c-BN, (C_{N}–C_{N}) defect complex, charge -1, spin 1/2, about C2v symmetry, nucleus: B with 4 N at 1.56 to 1.57 Å, 3.97 Å from the atom with the most spin, mean of 2 alike
functional: r2SCAN on HSE06 geometries
¹¹B quadrupolar coupling constant CQ: -0.10 MHz
site spin magnetisation (Voronoi-cell integration): 0.006 electrons